compound, space group, theory, shear modulus of elasticity [GPa], modulus of elasticity [GPa]
zirconium(IV) telluride (ZrTe2), Pnma, r²SCAN, 24, 61
Sr2NiBi, Pnma, GGA-PBEsol, 20, 51
pyrite-type GeN2, -, r²SCAN, 250, 574
CuPd2As6, Pca2_1, r²SCAN, 53, 137
Ga2Ca3As2S2, R-3m, r²SCAN, 44, 106
TaPd2, I4/mmm, DFT-LDA, 57, 158
Zr10ON10, P3m1, r²SCAN, 111, 278
RuTeSe, P2_13, r2SCAN+rVV10, 93, 226
Pd2La3, R-3, r²SCAN, 5, 16
Al2OsRu2Ti, Pmma, r²SCAN, 119, 305
Ta4Ti9LiNS25, P3, r²SCAN, 24, 57
Sn7Co16Fe8P, Fm-3m, r²SCAN, 86, 224